Calculated properties

Formula	Symmetry	Case	Method	Result
tetragonal Ga10 Pt3 Ru3	P4̄n2, no. 118	-	DFT (r2SCAN)	energy above competing phases 23 meV/atom; states at Fermi level 0.09 per eV per atom
cubic Al1 Ga1 Ir2	Fm3̄m, no. 225	-	r²SCAN+rVV10	volume 13.5 Å³/atom
Li2Rh3Si5	Ibam	(101) surface	DFT (r2SCAN)	work function 4.26 eV
orthorhombic Ca1 I3 Na1	Fddd, no. 70	-	G0W0@r²SCAN (with r²SCAN's spin-orbit coupling added)	theoretical least direct gap by G0W0 with spin-orbit coupling 6.02 eV; theoretical excess of the least direct gap over the band gap by G0W0 with spin-orbit coupling 0.00 eV